DFT results

stannite Cu2CdGeSe4 in I-42m, +1.6% uniaxial strain along [100]
functional: DFT (r2SCAN)
remark: doubtful: the gap is so narrow that the bands may be crossed or inverted
calculated smallest direct gap: 0.115 eV
experimental value: unstrained Cu2CdGeSe4 (α, stannite type, I-42m): band gap 1.29 eV

ScRbGeCl6 in P312, ε_biax = -2.25% in the (10-10) plane, all other strains zero
functional: DFT (r2SCAN)
remark: without LO-TO splitting
highest zone-center phonon frequency: 314 cm⁻¹

NaTe in Pbam
functional: hybrid DFT (HSE06)
calculated smallest direct gap: 0.801 eV

Y3RuZn2 in P4/mmm
functional: DFT (PBEsol)
density of states within about 0.2 eV of the Fermi level: 0.807 states/eV per atom

AlCuCa in I4/mmm
functional: DFT (PBEsol)
formation energy: -0.2 eV per atom

H6O2ICl in R3m, (0001) biaxial strain, ε = -1%
functional: r2SCAN+rVV10
volume: 13 Å³ per atom

VMo2C in P6_3/mmc
functional: PET-OMat-S (machine-learned potential)
volume: 13 Å³ per atom

wurtzite-derived MoZn3N4, (001) biaxial strain, ε = -3%
functional: r2SCAN0
calculated band gap: 4.2 eV

ordered In0.25Ga0.75P0.75As0.25 in R3m, (0001) biaxial strain, ε = -1%
functional: GW (G0W0@HSE06)
calculated smallest direct gap: 1.472 eV

In3P2Sb in P-4m2
functional: DFT (r2SCAN)
remark: doubtful: the gap is so narrow that the bands may be inverted
mean electron effective mass: 0.03 electron masses

ZrNiAl-type SnPdLa, uniaxial strain ∥ [11-20]: +1.5%
functional: DFT (PBEsol)
density of states within about 0.2 eV of the Fermi level: 0.286 states/eV per atom
energy relative to the unstrained cell: 1.544 meV/atom
uniaxial stress, positive in tension: 1.455 GPa

Zn6ScMg2 in P6/mmm
functional: SevenNet-l3i5 (machine-learned potential)
bulk modulus: 62 GPa

L10 PdNi in P4/mmm
functional: PET-OMat-S (machine-learned potential)
remark: without LO-TO splitting
highest zone-center phonon frequency: 238 cm⁻¹

CdLiKO2 in C2/m
functional: DFT (r2SCAN)
mean electron effective mass: 0.40 electron masses

ZnMgBa in P4/nmm, lattice fixed to that of BaMgAu
functional: DFT (PBEsol)
Drude plasma energy (mean over directions): 3.829 eV
Drude plasma energy (in the basal plane): 4.454 eV
Drude plasma energy (along c): 2.072 eV
resistivity times mean free path, ρλ (mean over directions): 17.39 10⁻¹⁶ Ω m²
resistivity times mean free path, ρλ (in the basal plane): 13.00 10⁻¹⁶ Ω m²
resistivity times mean free path, ρλ (along c): 53.53 10⁻¹⁶ Ω m²

Zr2TiRh in P4/mmm
functional: DFT-LDA
remark: doubtful: it includes the strain energy of another functional's geometry
formation energy: -0.4 eV per atom